BaEu$_3$O$_4$ (Pm$\bar{3}$m, No. 221) by r2SCAN meta-GGA → calculated band gap 0.00 eV
NaPb (P4/mmm, No. 123) by PBE+D3 → calculated band gap 0.00 eV
zincblende zinc monosulfide (F$\bar{4}$3m, No. 216) by DFT-LDA → calculated band gap 2.12 eV [expt.: band gap 3.6 eV (β, 0 K)]
TiMoSSe3 (P3m1), -1% biaxial strain in the (0001) plane by PBE+D3(BJ) → calculated band gap 0.00 eV